Computed values

Crystal  Space group  Case  Method  Result
tetragonal LuGe2TaO8  I-4  neutral O-site vacancy (site 2 of 2), 24-atom cell, from the pure elements  DFT (PBEsol)  formation energy 3.7 eV
Ag4Al7  C2/m  (100) surface, 9.1 Å film  DFT (r2SCAN)  nearest-neighbor distance averaged over all atoms 2.699 Å; film thickness t from the outermost nuclear positions 7.861 Å; shortest interatomic distance 2.663 Å
monoclinic CaYIr2Ga  C2  neutral Ga-site vacancy, 35-atom cell, from the pure elements  PET-OMat-S (machine-learned potential)  formation energy 2.8 eV
Co2TeO3Cl2  -  atomically thin sheet  LDA+U  maximum atom-resolved spin moment 2.625 μB